Calculated properties

ωB97M-V//ωB97X-D3(BJ) predicts that gaseous SnF3(py) (name: trifluoro(pyridine)tin) (remark: not checked against measurements) has an adiabatic ionization energy of 7.03 eV.
HSE gives a missing O atom in baddeleyite-type HfO2 (charge +1, spin 1/2, on the O site with 3 Hf at a mean 2.08 Å, about C1 symmetry, nucleus: Hf with 7 O at 2.04 to 2.25 Å, 3.39 Å from the atom with the most spin) (remark: hardly checked against measurements for such a metal; the orbital term is left out, and may be large; the isotropic part lacks core polarization) a principal ¹⁷⁷Hf hyperfine value (smallest in size) of 13.8 MHz, a principal ¹⁷⁷Hf hyperfine value (middle in size) of 14.3 MHz and a principal ¹⁷⁷Hf hyperfine value (largest in size) of 15.3 MHz.
HSE06 on r²SCAN geometries predicts that an O atom (of a hydroxyl; neighbours Ga at 1.88 Å (which has 4 O), In at 2.14 Å (6 O); H at 0.973 Å; 0.97 Å from the defect) at interstitial H (charge +1; as a hydroxyl; nearest metals Ga at 2.4 Å, Ga at 2.6 Å, In at 2.7 Å, Ga at 2.9 Å and Ga at 3.6 Å) in amorphous In-Ga oxide (In:Ga = 1:5) (remark: such values missed their lab check; a learned potential made the glass; the sign means little, as η is near 1) has a quadrupole coupling C_Q of ¹⁷O of 6.24 MHz and a field-gradient asymmetry η of 0.95.
optB88-vdW//rev-vdW-DF2 gives the reaction CH2C(C)C(C)CHO* + O* → CH2C(C)C(C)CO* + OH* on Ru(0001) (remark: not checked against measurements) a reaction energy (each species adsorbed separately) of 0.89 eV.